Calculated properties

| crystal | system | functional | remark | E_mix (reference: MoO2 and NbO2 sheets of the same type) [meV atom⁻¹] |
|---|---|---|---|---|
| NbMoO4 | sheet | GGA-PBEsol | doubtful: the cell and its end members may not have kept one structure | -2.167 |